Calculated properties

SiICH3 adsorbed on Mo/Si-terminated tetragonal MoSi2(110) | rev-vdW-DF2 (remark: some starts fell apart, so it may be short-lived) | shortest silicon-silicon bond from adsorbate to surface: 2.34 Å | smallest bond length between Si of the adsorbate and Mo of the surface: 2.49 Å | smallest bond length between I of the adsorbate and Mo of the surface: 2.91 Å | intramolecular C–H bond length of the adsorbed species: 1.10 Å | intramolecular C–Si bond length of the adsorbed species: 1.90 Å | intramolecular Si–I bond length of the adsorbed species: 2.78 Å